First-principles data

Formula & Symmetry & Case & Functional & Remark & Result & experiment \\
\hline
SnCa2ZnHf4O12 & Immm & - & DFT-PBE & doubtful: it includes the strain energy of another functional's geometry & E_form -2.97 eV atom⁻¹ & - \\
ordered Sn0.5Ge0.5Se & Pmc2_1 & - & HSE06@PBE & - & calculated E_gap 0.99 eV & - \\
alpha-lithium metaaluminate & R-3m & Pb(Al) defect, -0.75% biaxial strain in the (0001) plane (cubic {111}), 1 in 7 substituted & DFT-PBEsol & - & ΔE_sub 10.18 eV & - \\
ordered Sc0.5In0.5N & Pmn2_1 & neutral In(Sc) defect, 32 atoms per supercell & HSEsol & - & calculated largest eigenvalue gap in the neighborhood of the Fermi level 2.272 eV; calculated highest occupied to lowest unoccupied eigenvalue gap 2.272 eV & - \\
InGa3Se2S2 & P3m1 & - & PBE+D3 & doubtful: it includes the strain energy of another functional's geometry & E_form -0.61 eV atom⁻¹ & - \\
3C-SiC & F-43m & - & PBE0@PBE & - & calculated E_gap 2.89 eV & band gap = 2.2 eV (3C, bulk) \\
spinel magnesium cobaltite & - & - & DFT-PBE & - & E_form -1.55 eV atom⁻¹ & - \\
ordered Cs0.5Rb0.5Na2BO3 & Pmm2 & - & DFT-PBEsol & doubtful: it includes the strain energy of another functional's geometry & ΔH_mix relative to CsNa2BO3 (Pmmn) and RbNa2BO3 (Pmmn) 1.252 meV/atom & - \\
bismuth antimonide (BiSb) & P2/m & (001) surface plane, slab thickness = 6.4 Å & PET-MAD-S 1.6 (machine-learned potential) & - & E_surf 0.16 J/m2 & - \\
ordered W0.5Mo0.5 & Cmme & (010) surface plane, slab thickness = 8.9 Å & DFT-PBEsol & - & mean nearest-neighbor separation 2.657 angstrom; vertical distance between the film's topmost and bottommost nuclei 6.547 angstrom; minimum interatomic distance 2.645 angstrom & - \\
LaY3Al4O12 & Im-3m & - & DFT-PBE & - & volume per atom 10.4 A^3/atom & - \\
ZrTaN2 & P-3m1 & (10-10) surface, 7.8 Å film & DFT-PBEsol & - & mean nearest-neighbor separation 2.149 angstrom; vertical distance between the film's topmost and bottommost nuclei 6.400 angstrom; minimum interatomic distance 2.075 angstrom & - \\
HfGeSi4N8 & Pm & - & DFT-PBE & - & harmonic average of the effective mass of holes over crystal directions 1.313 m0 & - \\
MgSnO2 & Pm & neutral Mg(Sn) defect (site 1 of 3), 24-atom supercell, referenced to the pure elements & PBEsol+D3 & doubtful: it includes the strain energy of another functional's geometry & formation energy E_f -1.87 eV & - \\
GaAl4P4As & Cm & (010) surface, 3.9 Å film & DFT-PBE & - & mean nearest-neighbor separation 2.317 angstrom; vertical distance between the film's topmost and bottommost nuclei 2.703 angstrom; minimum interatomic distance 2.297 angstrom & - \\
copper indium selenide (CuInSe2) & R3m & I(Se) defect (next to 1 Cu and 3 In), 7.14% I-doped & PBE+D3 & - & electronic DOS in a window of about ±0.4 eV centered on the Fermi energy 0.235 states/eV per atom & - \\